{"formula": "In₃PdPt₂Ti₃", "sg": "P-6, no. 174", "xc": "DFT (PBEsol)", "remark": "doubtful: the cell and its end members may not have kept one structure", "energy of mixing from TiPdIn and TiPtIn in the P-62m structure [meV/atom]": 12.53}